Relaxed structures from a DFT study of an O vacancy near the interface of SiO2 on Si(110)

They can include metastable forms and reference structures, such as a clean host or a free molecule. Learned potentials proposed many of the starting structures, and made any amorphous part.

A periodic cell (H6O72Si152, charge +2), relaxed in r2SCAN:
230
Lattice="10.8886 0 0 0 11.5491 0 -0.1241 0.8352 31.0585" pbc="T T T"
Si 1.509 0.33 0.629
Si 7.938 2.162 0.642
Si 1.54 4.104 0.569
Si 2.877 6.054 0.699
Si 7.97 6.082 0.7
Si 1.449 7.908 0.694
Si 2.733 9.88 0.712
Si 6.644 0.21 0.834
Si 2.918 2.205 0.786
Si 8.091 9.931 0.821
Si 6.68 4.133 0.868
Si 6.706 8.044 0.888
Si 9.513 2.203 2.441
Si 0.036 4.117 2.449
Si 0.019 0.302 2.499
Si 9.536 6.043 2.481
Si 0.004 7.963 2.564
Si 9.555 9.913 2.633
Si 4.08 6.047 2.711
Si 3.998 9.891 2.7
Si 5.358 0.249 2.762
Si 4.066 2.205 2.799
Si 5.4 4.121 2.792
Si 5.385 8.003 2.789
Si 1.298 0.283 4.511
Si 8.187 2.196 4.453
Si 1.297 4.126 4.481
Si 8.189 6.044 4.468
Si 1.306 7.967 4.539
Si 6.824 0.271 4.577
Si 2.64 2.203 4.62
Si 6.841 4.122 4.6
Si 2.656 6.045 4.563
Si 6.833 7.973 4.607
Si 2.639 9.901 4.584
Si 8.185 9.901 4.561
Si 9.5 2.195 6.42
Si 10.848 4.124 6.423
Si 9.5 6.05 6.428
Si 5.425 0.276 6.476
Si 10.852 0.274 6.453
Si 4.061 2.201 6.491
Si 5.431 4.121 6.485
Si 4.061 6.042 6.462
Si 5.422 7.97 6.492
Si 10.855 7.968 6.47
Si 4.059 9.899 6.47
Si 9.508 9.896 6.492
Si 1.336 4.12 8.347
Si 8.125 6.049 8.345
Si 1.342 0.271 8.371
Si 6.772 0.272 8.399
Si 2.696 2.197 8.398
Si 8.13 2.196 8.35
Si 6.775 4.12 8.402
Si 2.7 6.043 8.382
Si 1.347 7.969 8.381
Si 6.767 7.971 8.417
Si 2.702 9.896 8.397
Si 8.126 9.894 8.395
Si 4.049 2.193 10.318
Si 9.498 2.192 10.271
Si -0.037 4.122 10.262
Si 5.407 4.118 10.314
Si 4.052 6.044 10.31
Si 9.499 6.05 10.252
Si -0.024 7.97 10.299
Si 5.407 7.971 10.341
Si 4.051 9.895 10.331
Si 9.503 9.89 10.3
Si -0.033 11.816 10.289
Si 5.408 11.819 10.318
Si 2.665 2.189 12.218
Si 8.133 2.187 12.198
Si 1.319 4.123 12.188
Si 6.78 4.118 12.216
Si 2.683 6.046 12.222
Si 8.132 6.049 12.164
Si 1.327 7.973 12.237
Si 8.144 9.89 12.22
Si 1.315 11.81 12.224
Si 6.781 11.806 12.227
Si 6.776 7.978 12.26
Si 2.684 9.897 12.255
Si 4.055 2.173 14.107
Si 9.501 2.183 14.112
Si -0.043 4.112 14.104
Si 5.391 4.104 14.117
Si 4.071 6.062 14.127
Si 9.493 6.053 14.065
Si 5.406 11.817 14.139
Si -0.038 7.972 14.161
Si 5.398 7.991 14.189
Si 4.028 9.902 14.202
Si 9.48 9.885 14.156
Si -0.04 11.805 14.154
Si 1.45 4.095 15.926
Si 8.044 6.049 15.901
Si 2.754 2.148 16.045
Si 8.175 2.191 16.048
Si 6.758 4.09 16.018
Si 2.697 6.059 16.023
Si 8.055 9.906 16.04
Si 1.296 7.965 16.114
Si 1.314 11.837 16.088
Si 6.75 11.844 16.069
Si 6.692 7.978 16.168
Si 2.665 9.884 16.156
Si 9.489 5.963 17.683
Si 0.138 4.2 17.795
Si 9.614 2.339 17.935
Si 5.401 4.082 17.943
Si 10.659 7.977 17.934
Si 9.414 9.983 17.919
Si 4.084 2.149 17.998
Si 3.985 5.953 17.975
Si -0.05 11.839 18.022
Si 5.417 11.757 18.011
Si 5.284 7.884 18.134
Si 3.972 9.919 18.152
O 8.523 5.569 18.986
H 3.188 2.196 19.197
O 8.651 2.808 19.233
O 6.333 4.109 19.331
O 0.923 4.358 19.259
O 8.552 10.101 19.348
O 3.089 5.89 19.369
O 0.863 11.63 19.395
O 6.356 11.636 19.386
Si 7.916 4.2 19.578
O 6.138 7.59 19.591
O 3.092 10.189 19.551
Si 1.814 5.339 20.182
Si 0.199 7.926 20.214
Si 7.437 10.818 20.238
Si 1.724 10.618 20.311
O 0.963 6.59 20.75
O 0.935 9.278 20.738
H 9.751 7.924 20.86
Si 6.151 8.145 21.075
O 6.761 9.626 21.149
O 8.158 4.442 21.177
O 8.062 11.895 21.299
O 2.283 4.513 21.492
O 1.951 11.384 21.729
O 4.728 8.115 21.824
O 7.147 7.099 22.117
O 4.785 3.988 22.247
O 2.987 2.107 22.339
Si 7.897 5.491 22.3
Si 3.201 3.705 22.498
Si 7.599 0.925 22.714
O 6.726 2.259 22.693
Si 2.135 0.885 22.906
O 9.191 6.296 22.908
Si 5.947 3.545 23.28
O 7.014 4.771 23.425
Si 4.471 8.308 23.415
O 8.394 9.14 23.411
O 0.697 1.552 23.483
Si 8.296 7.551 23.463
O 6.801 11.338 23.513
O 8.961 1.267 23.581
O 3.216 9.247 23.743
O 4.185 6.839 24.031
O 5.85 8.95 24.021
O 2.859 4.04 24.055
Si 7.131 9.916 24.182
O 2.76 11.742 24.221
Si 10.261 1.777 24.256
O 0.814 10.146 24.641
O 5.289 3.273 24.729
Si 2.435 10.24 24.767
O 7.943 7.112 24.961
H 0.346 9.379 24.983
Si 3.852 3.778 25.326
O 10.107 2.614 25.56
Si 3.664 6.685 25.57
O 2.07 6.987 25.658
O 7.598 10.184 25.691
O 10.373 7.209 25.953
O 9.08 4.949 26.092
O 4.011 5.197 26.093
Si 8.896 6.563 26.178
O 3.254 2.639 26.273
O 2.905 9.977 26.283
H 6.582 0.849 26.43
O 4.449 7.831 26.377
Si 9.437 3.538 26.798
Si 0.894 7.063 26.765
Si 6.748 11.004 26.84
O 5.331 10.28 26.936
Si 4.119 9.254 27.09
O 8.124 2.837 27.399
O 8.22 7.081 27.523
O 1.36 1.312 27.557
Si 2.661 2.259 27.727
O 0.937 5.768 27.686
O 1.084 8.339 27.708
O 10.503 3.634 27.982
O 7.503 10.881 28.248
O 9.876 12.038 28.341
O 2.204 3.624 28.469
O 9.726 9.442 28.472
O 3.755 1.463 28.607
Si 0.844 4.476 28.634
O 3.892 8.89 28.637
O 7.402 4.968 28.673
O 5.909 2.858 28.828
Si 7.429 3.371 28.792
Si 7.44 6.561 28.849
Si 0.551 12.14 28.769
O 5.932 7.148 28.874
Si 0.392 9.2 28.882
O 1.137 10.638 28.929
Si 8.96 10.808 28.904
Si 4.805 2.054 29.697
Si 4.782 7.988 29.667
O 8.294 2.917 30.084
O 8.318 6.969 30.145
O 0.692 1.369 30.173
O 0.589 4.865 30.166
O 0.485 8.516 30.328
O 3.769 6.992 30.436
O 5.557 0.896 30.528
O 8.887 10.87 30.501
H 3.546 10.713 30.623
O 3.993 3.028 30.69
O 5.54 8.999 30.66
H 5.622 5.037 30.77

A periodic cell (H6O72Si152, charge +2), relaxed in r2SCAN:
230
Lattice="10.8886 0 0 0 11.5491 0 -0.1241 0.8352 31.0585" pbc="T T T"
Si 1.507 4.123 0.498
Si 1.482 0.342 0.586
Si 7.918 2.177 0.59
Si 2.857 6.076 0.644
Si 7.942 6.099 0.623
Si 2.903 2.22 0.733
Si 1.417 7.927 0.671
Si 2.713 9.889 0.69
Si 6.613 0.229 0.807
Si 6.652 4.153 0.83
Si 6.666 8.062 0.845
Si 8.063 9.941 0.784
Si 9.488 2.223 2.408
Si 0.027 4.13 2.412
Si 9.503 6.06 2.438
Si 0.01 0.314 2.479
Si 10.872 7.972 2.55
Si 9.528 9.934 2.605
Si 5.34 0.262 2.747
Si 4.059 6.062 2.67
Si 3.977 9.907 2.68
Si 4.034 2.226 2.768
Si 5.394 4.126 2.77
Si 5.375 8.005 2.771
Si 8.181 2.203 4.429
Si 8.185 6.049 4.448
Si 1.283 0.3 4.492
Si 1.276 4.144 4.454
Si 2.653 6.048 4.539
Si 1.287 7.981 4.525
Si 8.176 9.909 4.544
Si 6.803 0.29 4.565
Si 2.635 2.212 4.609
Si 6.822 4.139 4.592
Si 6.817 7.988 4.595
Si 2.634 9.903 4.577
Si 10.854 0.274 6.448
Si 9.489 2.211 6.404
Si 10.85 4.126 6.415
Si 9.488 6.063 6.425
Si 5.422 0.279 6.477
Si 4.047 2.217 6.49
Si 5.431 4.125 6.49
Si 4.047 6.057 6.452
Si 5.423 7.971 6.493
Si 10.854 7.968 6.472
Si 4.045 9.912 6.472
Si 9.496 9.911 6.483
Si 8.139 2.192 8.35
Si 1.334 0.284 8.376
Si 6.766 0.282 8.404
Si 2.702 2.198 8.412
Si 1.327 4.133 8.353
Si 6.771 4.132 8.416
Si 2.705 6.043 8.385
Si 8.137 6.046 8.367
Si 1.335 7.98 8.397
Si 6.763 7.981 8.425
Si 2.706 9.893 8.413
Si 8.135 9.892 8.404
Si 4.051 2.203 10.341
Si 9.497 2.201 10.279
Si -0.025 4.118 10.287
Si 5.423 4.115 10.347
Si 4.053 6.053 10.32
Si 9.496 6.058 10.298
Si -0.015 7.965 10.334
Si 9.501 9.9 10.321
Si -0.019 11.812 10.31
Si 5.42 11.812 10.338
Si 5.423 7.965 10.362
Si 4.049 9.901 10.357
Si 8.146 2.184 12.211
Si 1.327 4.13 12.221
Si 2.701 6.039 12.242
Si 8.151 6.043 12.235
Si 1.327 11.815 12.248
Si 2.687 2.185 12.258
Si 6.785 4.126 12.266
Si 1.329 7.973 12.282
Si 6.783 7.983 12.293
Si 2.702 9.884 12.299
Si 8.163 9.884 12.255
Si 6.783 11.812 12.255
Si 9.518 2.188 14.115
Si 4.083 6.06 14.149
Si 4.071 2.182 14.158
Si -0.018 4.109 14.152
Si 5.422 4.1 14.192
Si 9.493 6.051 14.17
Si -0.013 7.955 14.227
Si 5.422 7.977 14.227
Si 9.503 9.885 14.195
Si -0.014 11.804 14.183
Si 5.422 11.804 14.18
Si 4.034 9.895 14.259
Si 8.209 2.188 16.046
Si 1.467 4.098 15.984
Si 8.071 6.032 16.047
Si 2.794 2.153 16.115
Si 6.774 4.084 16.117
Si 2.741 6.044 16.058
Si 8.076 9.883 16.069
Si 1.343 11.841 16.112
Si 6.782 11.845 16.091
Si 1.305 7.946 16.2
Si 6.697 7.98 16.215
Si 2.675 9.876 16.219
Si 9.638 2.308 17.939
Si 0.181 4.175 17.889
Si 9.496 5.916 17.883
Si 4.052 5.973 18.01
Si 10.686 7.936 18.048
Si 9.429 9.94 17.96
Si -0.047 11.801 18.02
Si 5.461 11.767 18.043
Si 4.135 2.168 18.075
Si 5.489 4.091 18.119
Si 5.3 7.931 18.198
Si 3.975 9.964 18.226
O 8.584 2.709 19.137
H 3.207 2.146 19.244
O 8.647 5.456 19.226
O 1.005 4.332 19.318
O 3.064 5.978 19.317
O 8.579 10.086 19.36
O 0.849 11.585 19.372
O 6.435 11.638 19.354
O 6.418 4.114 19.489
O 6.165 7.645 19.581
O 3.118 10.302 19.602
Si 8.012 4.074 19.811
Si 1.904 5.337 20.234
Si 0.273 7.921 20.349
Si 7.468 10.811 20.283
Si 1.732 10.68 20.388
O 1.026 6.558 20.824
O 1.047 9.273 20.792
H 9.83 7.928 20.983
Si 6.203 8.114 21.131
O 6.759 9.635 21.132
O 8.441 3.962 21.344
O 8.097 11.891 21.296
O 2.539 4.517 21.45
O 1.829 11.543 21.733
O 4.712 8.171 21.772
O 7.096 7.09 22.04
O 3.096 2.104 22.376
O 4.983 3.946 22.377
Si 3.382 3.688 22.527
Si 7.713 0.798 22.805
O 6.529 1.893 22.847
Si 1.951 1.095 22.916
Si 8.846 4.362 22.865
O 9.269 5.957 22.915
O 0.628 2.003 23.238
Si 8.178 7.127 23.27
Si 6.077 3.332 23.423
Si 4.5 8.376 23.371
O 8.524 8.725 23.427
O 9.029 1.361 23.519
O 7.402 4.237 23.641
O 7.18 11.063 23.585
O 3.362 9.464 23.701
Si 10.097 2.534 23.834
O 2.937 4.085 24.041
O 4.051 6.935 23.978
O 5.923 8.844 23.993
Si 7.351 9.593 24.183
O 2.41 11.86 24.259
H 0.528 8.954 24.469
O 0.813 9.869 24.489
Si 2.359 10.292 24.684
O 7.804 6.795 24.833
O 5.314 3.253 24.86
Si 3.876 3.827 25.345
O 10.123 2.692 25.469
Si 3.579 6.735 25.515
O 1.972 6.984 25.616
O 7.664 9.795 25.76
O 10.265 7.216 25.934
O 3.99 5.273 26.077
Si 8.79 6.526 26.089
O 9.072 4.945 26.178
O 2.837 10.071 26.23
H 6.859 12.195 26.189
O 3.207 2.728 26.307
O 4.337 7.881 26.355
Si 9.463 3.482 26.718
Si 0.791 7.056 26.714
Si 6.831 10.83 26.71
O 5.314 10.323 26.824
Si 4.064 9.342 26.996
O 8.126 2.826 27.377
O 8.095 7.098 27.427
O 1.343 1.314 27.578
O 0.864 5.754 27.647
Si 2.618 2.29 27.726
O 1.043 8.298 27.709
O 10.474 3.568 27.986
O 7.456 10.803 28.21
O 9.833 12.011 28.33
O 2.158 3.625 28.536
O 9.687 9.404 28.5
O 3.717 1.487 28.614
Si 0.778 4.466 28.59
O 3.887 9.009 28.583
Si 7.439 3.379 28.734
O 7.344 4.98 28.701
Si 0.507 12.124 28.738
O 5.924 2.842 28.833
Si 7.38 6.581 28.766
O 5.874 7.172 28.861
Si 0.362 9.181 28.853
O 1.097 10.624 28.939
Si 8.911 10.779 28.858
Si 4.732 8.061 29.587
Si 4.796 2.058 29.665
O 8.291 2.945 30.066
O 0.526 4.888 30.141
O 8.26 7.008 30.081
O 0.622 1.335 30.175
O 0.463 8.512 30.326
O 3.704 7.076 30.377
O 5.514 0.891 30.532
O 8.829 10.884 30.472
O 5.487 9.024 30.648
H 3.536 10.729 30.612
O 4.017 3.04 30.699
H 5.553 5.054 30.771

A periodic cell (H6O72Si152, charge +1, net moment 1 μB), relaxed in r2SCAN:
230
Lattice="10.8886 0 0 0 11.5491 0 -0.1241 0.8352 31.0585" pbc="T T T"
Si 1.51 0.337 0.626
Si 7.94 2.173 0.632
Si 1.54 4.111 0.55
Si 2.879 6.064 0.688
Si 7.968 6.094 0.7
Si 1.448 7.915 0.696
Si 2.732 9.887 0.713
Si 6.647 0.22 0.829
Si 2.922 2.213 0.776
Si 8.088 9.935 0.818
Si 6.68 4.143 0.865
Si 6.7 8.053 0.895
Si 9.512 2.212 2.437
Si 0.04 4.125 2.442
Si 0.021 0.312 2.499
Si 9.535 6.05 2.48
Si 0.003 7.971 2.567
Si 9.555 9.922 2.63
Si 4.078 6.051 2.706
Si 3.998 9.899 2.7
Si 5.36 0.257 2.759
Si 4.063 2.212 2.795
Si 5.402 4.127 2.791
Si 5.381 8.008 2.795
Si 1.296 0.291 4.511
Si 8.188 2.204 4.45
Si 1.295 4.132 4.478
Si 8.19 6.05 4.468
Si 1.306 7.974 4.54
Si 6.823 0.279 4.575
Si 2.64 2.211 4.618
Si 6.84 4.128 4.601
Si 2.656 6.051 4.561
Si 6.833 7.979 4.609
Si 2.639 9.909 4.584
Si 8.184 9.908 4.558
Si 9.498 2.201 6.419
Si 10.848 4.13 6.422
Si 9.499 6.055 6.428
Si 5.425 0.282 6.475
Si 10.851 0.28 6.453
Si 4.059 2.206 6.491
Si 5.43 4.127 6.485
Si 4.059 6.047 6.46
Si 5.422 7.976 6.493
Si 10.854 7.974 6.471
Si 4.057 9.905 6.47
Si 9.506 9.902 6.491
Si 1.335 4.125 8.347
Si 8.124 6.054 8.346
Si 1.34 0.276 8.372
Si 6.77 0.276 8.4
Si 2.696 2.201 8.399
Si 8.129 2.201 8.35
Si 6.772 4.125 8.403
Si 2.7 6.047 8.383
Si 1.345 7.974 8.383
Si 6.764 7.975 8.419
Si 2.702 9.901 8.399
Si 8.125 9.899 8.396
Si 4.046 2.196 10.32
Si 9.496 2.196 10.271
Si -0.038 4.126 10.263
Si 5.406 4.122 10.317
Si 4.05 6.048 10.313
Si 9.496 6.054 10.252
Si -0.025 7.973 10.301
Si 5.406 7.975 10.344
Si 4.049 9.899 10.334
Si 9.501 9.893 10.302
Si -0.034 11.82 10.29
Si 5.408 11.822 10.32
Si 2.663 2.192 12.22
Si 8.132 2.19 12.198
Si 1.317 4.126 12.19
Si 6.778 4.121 12.22
Si 2.681 6.049 12.227
Si 8.131 6.051 12.165
Si 1.324 7.976 12.24
Si 8.144 9.893 12.224
Si 1.312 11.812 12.225
Si 6.778 11.808 12.23
Si 6.774 7.98 12.264
Si 2.682 9.9 12.259
Si 4.053 2.175 14.109
Si 9.499 2.183 14.111
Si -0.043 4.114 14.107
Si 5.389 4.105 14.122
Si 4.067 6.064 14.134
Si 9.49 6.054 14.066
Si 5.403 11.817 14.143
Si -0.04 7.973 14.165
Si 5.396 7.993 14.193
Si 4.023 9.902 14.208
Si 9.477 9.885 14.161
Si -0.041 11.806 14.156
Si 1.452 4.095 15.927
Si 8.036 6.051 15.897
Si 8.172 2.189 16.044
Si 6.755 4.089 16.023
Si 2.698 6.061 16.035
Si 8.05 9.907 16.044
Si 2.757 2.148 16.05
Si 1.29 7.964 16.121
Si 1.315 11.837 16.088
Si 6.744 11.844 16.073
Si 6.683 7.979 16.174
Si 2.663 9.881 16.165
Si 9.482 5.964 17.677
Si 0.131 4.203 17.789
Si 9.613 2.337 17.929
Si 10.65 7.978 17.937
Si 9.412 9.988 17.923
Si 4.085 2.143 18.007
Si 5.399 4.079 17.955
Si 3.982 5.949 17.996
Si 5.416 11.747 18.023
Si -0.047 11.84 18.024
Si 5.286 7.88 18.155
Si 3.964 9.915 18.169
O 8.511 5.561 18.966
H 3.181 2.194 19.196
O 8.636 2.803 19.206
O 0.91 4.37 19.246
O 6.332 4.108 19.337
O 8.557 10.11 19.344
O 3.083 5.868 19.381
O 0.874 11.634 19.38
O 6.357 11.611 19.383
Si 7.917 4.195 19.583
O 6.167 7.588 19.585
O 3.083 10.188 19.556
Si 1.798 5.331 20.197
Si 0.192 7.935 20.22
Si 1.722 10.637 20.335
Si 7.452 10.827 20.261
O 0.96 6.6 20.74
O 0.921 9.29 20.724
H 9.74 7.921 20.857
Si 6.196 8.125 21.084
O 8.191 4.434 21.165
O 6.796 9.609 21.151
O 8.069 11.915 21.286
O 2.229 4.497 21.502
O 1.949 11.399 21.731
O 4.767 8.083 21.816
O 7.187 7.076 22.11
O 4.715 4.008 22.242
Si 7.918 5.442 22.324
O 2.941 2.1 22.401
Si 3.141 3.694 22.527
O 6.575 2.204 22.597
Si 7.636 0.995 22.713
Si 2.008 0.906 22.948
O 9.203 6.251 22.938
Si 5.892 3.509 23.237
O 0.595 1.544 23.438
O 6.983 4.722 23.393
Si 4.537 8.307 23.411
O 8.463 9.111 23.401
O 8.907 1.554 23.502
Si 8.321 7.526 23.469
O 6.904 11.343 23.514
O 3.313 9.274 23.729
O 4.226 6.848 24.043
O 5.934 8.933 23.98
O 2.829 4.085 24.078
Si 7.21 9.917 24.16
O 2.663 11.719 24.24
Si 10.217 1.42 24.465
O 0.845 9.918 24.553
O 5.255 3.258 24.705
Si 2.428 10.197 24.738
H 0.417 9.141 24.918
O 7.957 7.108 24.97
Si 3.84 3.789 25.322
O 10.112 2.656 25.533
Si 3.694 6.69 25.575
O 2.098 6.999 25.67
O 7.621 10.134 25.696
O 10.392 7.214 25.97
O 9.071 4.966 26.137
O 4.034 5.202 26.101
Si 8.909 6.565 26.191
O 3.25 2.659 26.289
O 2.897 9.953 26.268
H 6.645 0.836 26.402
O 4.48 7.834 26.389
Si 9.464 3.507 26.742
Si 0.916 7.058 26.772
Si 6.773 10.988 26.812
O 5.331 10.307 26.91
Si 4.129 9.269 27.069
O 8.133 2.853 27.399
O 8.229 7.108 27.532
O 1.369 1.305 27.578
Si 2.658 2.264 27.732
O 0.97 5.762 27.69
O 1.103 8.324 27.736
O 10.487 3.641 27.989
O 7.498 10.856 28.242
O 9.869 12.035 28.361
O 2.195 3.612 28.505
O 9.732 9.434 28.477
O 3.764 1.475 28.611
Si 0.829 4.466 28.626
O 3.911 8.922 28.629
O 7.399 4.988 28.709
O 5.931 2.871 28.845
Si 7.454 3.387 28.779
Si 7.453 6.58 28.849
Si 0.545 12.138 28.772
O 5.945 7.172 28.891
Si 0.396 9.197 28.885
O 1.135 10.638 28.95
Si 8.955 10.796 28.895
Si 4.819 2.065 29.691
Si 4.786 8.014 29.659
O 8.307 2.932 30.089
O 0.677 1.363 30.186
O 0.58 4.874 30.165
O 8.325 6.992 30.155
O 0.478 8.522 30.342
O 3.768 7.019 30.429
O 5.557 0.901 30.532
O 8.873 10.851 30.499
H 3.547 10.718 30.627
O 4.011 3.033 30.701
O 5.53 9.016 30.675
H 5.609 5.053 30.781

A periodic cell (H6O72Si152, charge +1, net moment 1 μB), relaxed in r2SCAN:
230
Lattice="10.8886 0 0 0 11.5491 0 -0.1241 0.8352 31.0585" pbc="T T T"
Si 1.509 0.334 0.627
Si 7.939 2.171 0.634
Si 1.538 4.105 0.551
Si 2.875 6.06 0.687
Si 7.965 6.093 0.7
Si 1.444 7.911 0.695
Si 2.729 9.883 0.713
Si 6.646 0.218 0.832
Si 2.921 2.209 0.779
Si 8.084 9.932 0.818
Si 6.679 4.14 0.866
Si 6.696 8.051 0.893
Si 9.511 2.209 2.439
Si 0.038 4.122 2.443
Si 0.019 0.308 2.501
Si 9.534 6.047 2.48
Si 0.002 7.968 2.567
Si 9.553 9.918 2.629
Si 4.075 6.048 2.705
Si 3.996 9.896 2.7
Si 5.358 0.254 2.761
Si 4.063 2.209 2.798
Si 5.401 4.125 2.792
Si 5.378 8.005 2.794
Si 1.295 0.287 4.512
Si 8.187 2.2 4.452
Si 1.293 4.129 4.479
Si 8.189 6.047 4.469
Si 1.305 7.971 4.54
Si 6.823 0.275 4.577
Si 2.639 2.208 4.62
Si 6.839 4.125 4.602
Si 2.655 6.048 4.561
Si 6.831 7.976 4.608
Si 2.638 9.906 4.585
Si 8.183 9.904 4.558
Si 9.498 2.198 6.42
Si 10.847 4.126 6.423
Si 9.498 6.052 6.428
Si 5.425 0.278 6.476
Si 10.85 0.277 6.454
Si 4.058 2.203 6.492
Si 5.429 4.123 6.486
Si 4.058 6.044 6.461
Si 5.421 7.972 6.493
Si 10.854 7.971 6.472
Si 4.057 9.902 6.471
Si 9.505 9.899 6.491
Si 1.334 4.121 8.348
Si 8.124 6.051 8.347
Si 1.339 0.272 8.372
Si 6.77 0.273 8.401
Si 2.695 2.198 8.4
Si 8.129 2.198 8.352
Si 6.772 4.122 8.404
Si 2.699 6.044 8.383
Si 1.345 7.97 8.383
Si 6.764 7.972 8.419
Si 2.702 9.898 8.399
Si 8.125 9.895 8.396
Si 4.046 2.193 10.321
Si 9.496 2.192 10.273
Si -0.038 4.122 10.264
Si 5.406 4.118 10.317
Si 4.05 6.044 10.313
Si 9.496 6.05 10.254
Si -0.025 7.97 10.302
Si 5.406 7.971 10.344
Si 4.049 9.895 10.335
Si 9.501 9.89 10.302
Si -0.034 11.816 10.291
Si 5.407 11.819 10.321
Si 2.663 2.188 12.221
Si 8.132 2.186 12.2
Si 1.317 4.122 12.191
Si 6.778 4.117 12.22
Si 2.681 6.045 12.227
Si 8.131 6.048 12.166
Si 1.325 7.972 12.241
Si 8.144 9.889 12.224
Si 1.312 11.808 12.226
Si 6.779 11.805 12.23
Si 6.774 7.977 12.265
Si 2.683 9.896 12.26
Si 4.054 2.171 14.11
Si 9.5 2.18 14.114
Si -0.043 4.11 14.108
Si 5.39 4.102 14.122
Si 4.068 6.06 14.133
Si 9.491 6.05 14.067
Si 5.404 11.813 14.144
Si -0.039 7.969 14.166
Si 5.397 7.988 14.195
Si 4.024 9.898 14.209
Si 9.478 9.881 14.161
Si -0.041 11.802 14.156
Si 1.452 4.091 15.929
Si 8.041 6.047 15.901
Si 8.174 2.186 16.048
Si 6.757 4.086 16.022
Si 2.697 6.057 16.032
Si 8.053 9.901 16.045
Si 2.756 2.144 16.05
Si 1.291 7.96 16.122
Si 1.314 11.833 16.09
Si 6.748 11.839 16.073
Si 6.686 7.975 16.175
Si 2.663 9.877 16.166
Si 9.488 5.96 17.682
Si 0.135 4.197 17.796
Si 9.613 2.334 17.935
Si 10.657 7.973 17.943
Si 9.412 9.98 17.926
Si 4.087 2.139 18.005
Si 5.401 4.075 17.951
Si 3.984 5.946 17.988
Si 5.418 11.744 18.019
Si -0.05 11.834 18.024
Si 5.286 7.876 18.155
Si 3.966 9.912 18.169
O 8.512 5.561 18.97
H 3.184 2.19 19.196
O 8.642 2.805 19.217
O 6.332 4.104 19.334
O 0.918 4.359 19.254
O 8.554 10.102 19.346
O 3.085 5.87 19.373
O 0.87 11.624 19.38
O 6.358 11.61 19.379
Si 7.916 4.196 19.586
O 6.155 7.575 19.59
O 3.089 10.194 19.556
Si 1.812 5.322 20.197
Si 0.206 7.925 20.227
Si 1.726 10.634 20.335
Si 7.446 10.818 20.259
O 0.969 6.586 20.748
O 0.941 9.279 20.73
H 9.755 7.917 20.863
Si 6.182 8.118 21.087
O 6.783 9.602 21.143
O 8.179 4.441 21.17
O 8.06 11.903 21.291
O 2.268 4.485 21.493
O 1.945 11.407 21.727
O 4.753 8.084 21.818
O 7.176 7.075 22.116
O 4.76 4 22.251
Si 7.931 5.452 22.331
O 2.992 2.087 22.387
Si 3.183 3.682 22.518
O 6.654 2.225 22.641
Si 7.637 0.952 22.733
Si 2.024 0.918 22.937
O 9.209 6.28 22.931
Si 5.929 3.516 23.262
O 0.623 1.577 23.417
O 7.012 4.735 23.42
Si 4.513 8.307 23.413
O 8.435 9.125 23.402
Si 8.309 7.54 23.471
O 6.826 11.325 23.491
O 8.938 1.328 23.584
O 3.291 9.278 23.73
Si 10.175 2.323 23.938
O 4.2 6.845 24.038
O 5.912 8.917 23.995
O 2.849 4.064 24.068
Si 7.175 9.919 24.163
O 2.651 11.729 24.237
O 0.826 9.938 24.575
O 5.276 3.264 24.721
Si 2.41 10.208 24.741
H 0.413 9.137 24.905
O 7.953 7.109 24.97
Si 3.85 3.784 25.325
O 10.103 2.609 25.549
Si 3.681 6.689 25.574
O 2.086 6.993 25.673
O 7.601 10.158 25.689
O 10.386 7.209 25.971
O 9.069 4.958 26.126
O 4.027 5.201 26.099
Si 8.904 6.559 26.188
O 3.258 2.655 26.29
O 2.894 9.961 26.268
H 6.608 0.85 26.411
O 4.467 7.834 26.386
Si 9.462 3.501 26.742
Si 0.907 7.059 26.777
Si 6.758 11.003 26.814
O 5.327 10.302 26.924
Si 4.12 9.269 27.07
O 8.131 2.853 27.402
O 8.226 7.099 27.531
O 1.373 1.304 27.583
Si 2.661 2.261 27.732
O 0.96 5.764 27.698
O 1.094 8.326 27.737
O 10.493 3.632 27.981
O 7.496 10.873 28.238
O 9.869 12.04 28.366
O 2.2 3.614 28.498
O 9.725 9.439 28.477
O 3.767 1.474 28.613
Si 0.829 4.46 28.625
O 3.901 8.913 28.628
O 7.399 4.984 28.714
Si 7.455 3.384 28.783
Si 0.545 12.14 28.773
O 5.931 2.869 28.851
Si 7.449 6.577 28.85
O 5.941 7.168 28.888
Si 0.388 9.2 28.886
Si 8.951 10.804 28.894
O 1.13 10.637 28.955
Si 4.819 2.063 29.695
Si 4.781 8.009 29.657
O 8.309 2.929 30.092
O 0.679 1.365 30.188
O 0.577 4.86 30.166
O 8.321 6.993 30.154
O 0.47 8.521 30.342
O 3.767 7.012 30.43
O 5.555 0.899 30.536
O 8.866 10.854 30.498
H 3.546 10.715 30.627
O 4.009 3.031 30.703
O 5.526 9.012 30.673
H 5.608 5.049 30.782
